DFT results

AlO2SY (space group P4mm) | DFT (PBEsol) | formation enthalpy -2.89 eV atom⁻¹
Ag3AsCd2O6 (space group C2/m) | r2SCAN meta-GGA | computed E_g 0.43 eV
CsCl-type neptunium monoarsenide (space group Pm-3m) | r2SCAN meta-GGA | electronic density of states near the Fermi level (within about 0.2 eV) 0.869 states/eV per atom | average Fermi velocity 3.325 10⁵ m/s | spin polarization P close to the Fermi level 94.50 % | largest local spin magnetic moment μ_spin 3.756 Bohr magnetons [measured: NpAs (Fm-3m): ordered moment = 2.5 μB (for Np, 4.2 K)]
Al3Np (space group Pm-3m) | optPBE-vdW | mean atomic volume 19.4 Å³/atom
MoNb6Os (space group Pmmm) | MACE-MPA-0 (machine-learned potential) | K_0 245 GPa
Ga3LaNi (space group I4mm), ε = +1.5% along [001], all other strain components zero | r2SCAN meta-GGA | average nearest-neighbour interatomic distance 2.552 Å | d_min(Ga–first shell) 2.385 Å | maximum distance from Ga to its first-shell neighbors 2.412 Å
CGe6Si (space group P3m1), (0001) plane strained biaxially by -2.4% | r2SCAN meta-GGA | electronic density of states near the Fermi level (within about 0.2 eV) 0.076 states/eV per atom | strain energy 15.43 meV atom⁻¹ | average in-plane stress (tensile positive) -5.252 GPa
CuNb5 (space group P4/mmm) | DFT-LDA | electronic density of states near the Fermi level (within about 0.2 eV) 1.009 states/eV per atom
Ge2Pb2Si (space group Cm), -2% axial strain in the [100] direction | r2SCAN meta-GGA | mean atomic volume 28.5 Å³/atom
C4Cl6 (space group C2/m) | r2SCAN meta-GGA | computed direct gap E_g,dir 4.624 eV
Au2Ga2Pt3 (space group R-3m) | DFT (PBEsol) (remark: without LO-TO splitting) | maximum zone-center phonon frequency (no LO-TO splitting) 218 cm⁻¹
Cu6TaVTe8 (space group P-4m2) | DFT (PBEsol) | mean atomic volume 24.8 Å³/atom